Calculated properties

At the r2SCAN on r2SCAN+rVV10 geometries level, a freestanding (100)-oriented tetragonal HfO2 (P42/nmc) thin film with a thickness of 8 cation layers (Miller indices referred to a 3.6 × 3.6 × 5.2 Å cell, 4 H2O adsorbed per 37 Å² surface cell on each side) (remark: not checked against measurements; it may have no barrier to the lower form; some molecules are loosely bound and turn easily; sensitive to the arrangement of H; only metastable) shows an absolute value of the vacuum-level discontinuity across the film of 0.59 eV.
According to PBEsol on r2SCAN+rVV10 geometries, a freestanding (110)-oriented tetragonal ZrO2 (P42/nmc) thin film with a thickness of 6 cation layers (Miller indices referred to a 3.6 × 3.6 × 5.2 Å cell, 1 HCl adsorbed per 26 Å² surface cell on each side) (remark: not checked against measurements; the film left that phase as it relaxed, and what it became depends on the search; sensitive to the arrangement of H) has an absolute value of the vacuum-level discontinuity across the film of 0.00 eV.